When the reaction Al(N(CH3)2)3Cl* → Al(N(CH3)2)2Cl* + N(CH3)2* on Al-terminated Al3Ta(110) is calculated with harmonic transition-state theory on RPBE//rev-vdW-DF2 (remark: the barrier may be too low, as DFT didn't follow the whole path), the log10 of the forward rate constant in s⁻¹ at 200 °C is 10.3, the log10 of the forward rate constant in s⁻¹ at 300 °C is 10.7, the log10 of the forward rate constant in s⁻¹ at 400 °C is 11.1 and the log10 of the site-normalized backward rate constant in s⁻¹ at unit coverages, 300 °C is -0.8. We ran r2SCAN on Hf<sub>3</sub>Au<sub>2</sub>Al (space group Fd-3m, No. 227) (r2SCAN-relaxed structure) and found that its ballistic conductance per unit area across the (001) plane is 0.247 ×10¹⁵ S/m², its ballistic conductance per unit area across the (110) plane is 0.246 ×10¹⁵ S/m² and its ballistic conductance per unit area across the (111) plane is 0.246 ×10¹⁵ S/m². We ran transition-state theory on RPBE//r²SCAN+rVV10 on the etch step (*N)2(*NH)Si(NH2) + HF(g) → (*N)(*NH)SiF(NH2) + *NH (HF breaking the Si-N back bond (to *N), with a neighbouring group of the surface as the proton's relay) on β-Si<sub>3</sub>N<sub>4</sub>(0001) with a NH<sub>2</sub> coverage of 6.0 nm⁻² and a NH coverage of 6.0 nm⁻² (A = 1.50 nm² per surface cell) (remark: r2SCAN+rVV10 missed its lab check on barriers) and found that its log10 r (r in s⁻¹ per free site) from the gas phase at 1 Torr, 25 °C is -26.4, its log10 r (r in s⁻¹ per free site) from the gas phase at 1 Torr, 250 °C is -14.1, its log10 r (r in s⁻¹ per free site) from the gas phase at 1 Torr, 600 °C is -7.5, its log10 of the rate constant (s⁻¹) from the adsorbed state at 25 °C is -23.1, its log10 of the rate constant (s⁻¹) from the adsorbed state at 250 °C is -7.9 and its log10 of the rate constant (s⁻¹) from the adsorbed state at 600 °C is 0.2. When a two-atom system of uncharged Cs and Hf in free space (pair energy minus the sum of the isolated-atom energies, lowest state found) is calculated with scalar-relativistic ωB97M-V (remark: not checked against measurements), the V(r = 0.9 Å) is 482.1 eV, the V(r = 1 Å) is 312.2 eV and the V(r = 1.1 Å) is 206.5 eV.